Simulation summary

According to r2SCAN, IrSi2 in Fm-3m has a lattice constant a of 5.679 Å, a density of 9.006 g/cm³, a mean distance to the nearest neighbour of 2.459 Å, a shortest distance from Si to its first shell of neighbours of 2.459 Å and a longest distance from Si to its first shell of neighbours of 2.459 Å.
At the PBE level, Al3P2As in No. 156 (+1% [0001] uniaxial strain) shows a lattice constant a of 3.930 Å, a lattice constant c of 19.61 Å, a density of 2.758 g/cm³, a mean distance to the nearest neighbour of 2.414 Å, a shortest distance from P to its first shell of neighbours of 2.403 Å and a longest distance from P to its first shell of neighbours of 2.410 Å.